* Na$_{4}$PaO$_{5}$ [I4/m]: r²SCAN bare Drude plasma energy 1.09 eV, lowest plasmon frequency 10.67 eV, solar absorptance α$_{s}$ (opaque) 87 %, daylight transmittance of a 10 nm film 78 %, width of the photon-energy range with hyperbolic dispersion 0.00 eV, interband ε$_{2}$ averaged over 800–2500 nm 1.6
* Zr$_{6}$CuAu [Pm$\bar{3}$]: r²SCAN bare Drude plasma energy 3.89 eV, lowest plasmon frequency 15.80 eV, plasmonic quality factor −ε$_{1}$/ε$_{2}$ at 633 nm 0.50, solar absorptance α$_{s}$ (opaque) 33 %, daylight transmittance of a 10 nm film 20 %, interband ε$_{2}$ averaged over 800–2500 nm 47
* CaAuGa [Pnma]: r²SCAN bare Drude plasma energy 4.10 eV, minimum unscreened plasma energy over polarizations 3.23 eV, lowest plasmon frequency 12.42 eV, solar absorptance α$_{s}$ (opaque) 39 %, daylight transmittance of a 10 nm film 26 %, width of the photon-energy range with hyperbolic dispersion 0.00 eV
* β-Ti$_{6}$Sn$_{5}$: r²SCAN bare Drude plasma energy 1.82 eV, minimum unscreened plasma energy over polarizations 1.53 eV, lowest plasmon frequency 16.90 eV, solar absorptance α$_{s}$ (opaque) 47 %, daylight transmittance of a 10 nm film 29 %, width of the photon-energy range with hyperbolic dispersion 0.00 eV
* NbFe4Ag [F-43m]: r²SCAN bare Drude plasma energy 3.48 eV, lowest plasmon frequency 12.92 eV, plasmonic quality factor −ε$_{1}$/ε$_{2}$ at 633 nm 0.02, solar absorptance α$_{s}$ (opaque) 39 %, daylight transmittance of a 10 nm film 19 %, interband ε$_{2}$ averaged over 800–2500 nm 51
* L12 Pd$_{3}$Pt: r²SCAN bare Drude plasma energy 7.15 eV, plasmonic quality factor −ε$_{1}$/ε$_{2}$ at 633 nm 1.0, solar absorptance α$_{s}$ (opaque) 23 %, daylight transmittance of a 10 nm film 20 %, interband ε$_{2}$ averaged over 800–2500 nm 46
* Cu3Ag5 [P4mm]: r²SCAN bare Drude plasma energy 8.52 eV, minimum unscreened plasma energy over polarizations 8.05 eV, plasmonic quality factor −ε$_{1}$/ε$_{2}$ at 633 nm 5.0, solar absorptance α$_{s}$ (opaque) 15 %, daylight transmittance of a 10 nm film 54 %, width of the photon-energy range with hyperbolic dispersion 0.00 eV
* Ni$_{2}$MnGe [Cmcm]: r²SCAN bare Drude plasma energy 4.35 eV, minimum unscreened plasma energy over polarizations 3.66 eV, lowest plasmon frequency 17.35 eV, solar absorptance α$_{s}$ (opaque) 44 %, daylight transmittance of a 10 nm film 26 %, width of the photon-energy range with hyperbolic dispersion 0.00 eV